Relaxed structures from a DFT study of the reaction Ni(iPr-dad)2* → Ni(iPr-dad)* + iPr-dad* on Ni/Si-terminated NiSi(111) precovered with 2.6 H per nm²

They can include metastable forms and reference structures, such as a clean host or a free molecule. Learned potentials proposed many of the starting structures, and made any amorphous part.

A slab (H4Ni56Si64), relaxed in rev-vdW-DF2 with the first 68 atoms held:
124
Lattice="12.7812 0 0 -2.3901 12.0786 0 0 0 30" pbc="T T F"
Si 12.391 1.375 6
Si 5.402 4.395 6
Si 11.195 7.415 6
Si 4.207 10.434 6
Ni 7.761 0.351 6.214
Ni 0.773 3.371 6.214
Ni 6.566 6.391 6.214
Ni -0.422 9.41 6.214
Si 2.795 2.331 6.349
Si 8.588 5.351 6.349
Si 1.6 8.37 6.349
Si 7.393 11.39 6.349
Si 8.068 2.721 6.425
Si 1.08 5.741 6.425
Si 6.873 8.76 6.425
Si -0.115 11.78 6.425
Ni 10.09 1.681 6.56
Ni 3.102 4.701 6.56
Ni 8.895 7.721 6.56
Ni 1.907 10.74 6.56
Si 5.46 0.657 6.774
Si 11.253 3.677 6.774
Si 4.265 6.697 6.774
Si 10.058 9.716 6.774
Ni 4.741 2.824 7.511
Ni 10.534 5.844 7.511
Ni 3.546 8.863 7.511
Ni 9.339 11.883 7.511
Ni 1.213 1.257 7.78
Ni 7.007 4.277 7.78
Ni 0.018 7.296 7.78
Ni 5.811 10.316 7.78
Si 7.483 0.404 8.517
Si 0.494 3.424 8.517
Si 6.288 6.443 8.517
Si -0.701 9.463 8.517
Ni 8.646 2.4 8.731
Ni 1.658 5.42 8.731
Ni 7.451 8.439 8.731
Ni 0.463 11.459 8.731
Si 10.668 1.36 8.866
Si 3.16 1.75 8.942
Si 3.68 4.379 8.866
Si 8.953 4.77 8.942
Si 9.473 7.399 8.866
Si 1.965 7.789 8.942
Si 2.485 10.419 8.866
Si 7.758 10.809 8.942
Ni 5.182 0.71 9.077
Ni 10.975 3.73 9.077
Ni 3.987 6.749 9.077
Ni 9.78 9.769 9.077
Si 6.345 2.706 9.291
Si -0.643 5.725 9.291
Si 5.15 8.745 9.291
Si -1.838 11.765 9.291
Ni -0.167 1.853 10.028
Ni 5.627 4.873 10.028
Ni -1.362 7.892 10.028
Ni 4.432 10.912 10.028
Ni 9.087 0.286 10.296
Ni 2.099 3.305 10.296
Ni 7.892 6.325 10.296
Ni 0.903 9.345 10.296
Si 8.368 2.453 11.033
Si 1.38 5.472 11.033
Si 7.173 8.492 11.033
Si 0.185 11.512 11.033
Ni 2.543 7.464 11.208
Ni 8.319 10.504 11.25
Ni 3.72 1.447 11.267
Ni 9.518 4.47 11.275
Si 5.734 0.361 11.432
Si 11.542 3.39 11.429
Si 4.571 6.417 11.416
Si 9.832 6.834 11.433
Si 10.332 9.431 11.434
Si 11.021 0.788 11.468
Si 4.043 3.803 11.454
Si 2.833 9.835 11.504
Ni -2.144 11.798 11.54
Ni 6.058 2.734 11.582
Ni -0.924 5.76 11.577
Ni 4.864 8.786 11.581
Si 1.43 1.717 11.765
Si 7.221 4.739 11.767
Si 0.261 7.762 11.773
Si 6.037 10.777 11.764
Ni 7.687 0.88 12.578
Ni 0.699 3.921 12.583
Ni 6.498 6.933 12.595
Ni -0.555 9.947 12.65
Ni 9.928 2.336 12.836
Ni 2.961 5.365 12.806
Ni 8.749 8.381 12.826
Ni 1.73 11.4 12.869
Ni 10.301 6.441 13.623
Si 2.229 7.394 13.606
Ni 11.526 0.436 13.678
Si 3.359 1.403 13.661
Ni 4.512 3.463 13.668
Si 9.149 4.382 13.665
Ni 3.314 9.504 13.731
Si 7.983 10.425 13.655
Si -1.598 11.575 13.838
Ni 1.036 1.711 13.941
Si 6.449 2.34 13.948
Ni 6.827 4.613 13.938
Ni -0.127 7.61 13.943
Ni 5.632 10.656 13.925
Si 11.848 2.835 14.008
Si -0.544 5.356 13.957
Si 4.888 5.828 13.99
Si 5.271 8.393 13.958
Si 3.696 11.882 14
Si 10.654 8.73 14.107
Si 9.291 0.568 14.266
Si 2.303 3.672 14.28
Si 8.104 6.636 14.271
Si 1.098 9.539 14.256
H 10.42 9.302 15.48
H 9.028 0.867 15.718
H 2.061 4.024 15.723
H 7.845 6.939 15.723
